First-principles data

According to DFT-PBE, Eu1 Li4 Te3 (space group R-3m) has a magnetic moment per atom of 0.88 μB/atom.